When trigonal Yb2O2Se (P-3m1) is calculated with EV93, the strong-absorption onset (α = 10 μm⁻¹) is 4.413 eV, the reflectance (589 nm) is 17.09 %, the n(589 nm) is 2.409, the extinction coefficient at 589 nm is 0.000, the n(193 nm) is 3.081 and the extinction coefficient at 193 nm is 1.375.
We ran r²SCAN on the (110) surface of cubic HgSnBi2 intermetallic (Fm-3m) (13.5 Å thick layer) (remark: doubtful) and found that its average DOS within approximately ±0.2 eV of the Fermi level is 0.415 states/eV per atom.
We ran HSE06 on the (110) surface of cubic francium iron fluoride (Fr3FeF6) (Fm-3m) (13.5 Å thick layer) and found that its surface energy per unit area is 0.2 J m⁻².
When a neutral Pd interstitial in tetragonal calcium palladium antimonide (Ca2Pd3Sb4) (I4/mmm) (calculated in a cell of 36 atoms) is calculated with PBEsol, the average DOS within approximately ±0.4 eV of the Fermi level is 0.391 states/eV per atom.
We ran r²SCAN on the (100) surface of tetragonal yttrium gold oxide (YAuO) (P4/nmm) (3.8 Å thick layer) and found that its surface energy per unit area is 0.9 J m⁻².
When a Sb dopant on an As site in chalcopyrite CdGeAs2 (I-42d) (sublattice concentration 1/16) is calculated with r²SCAN+D3(BJ)-ATM, the substitutional energy is 0.5 eV.
We ran HSE06 on the (110) surface of NaPbIrH6 (F-43m) (5.2 Å film) and found that its calculated bandgap energy is 2.9 eV.
We ran HSE06 on a neutral Ba vacancy (site 1 of 2) in Ba3SiO (Imma) (30-atom cell, from the pure elements) (remark: doubtful: it includes the strain energy of another functional's geometry) and found that its defect formation energy is 2.2 eV.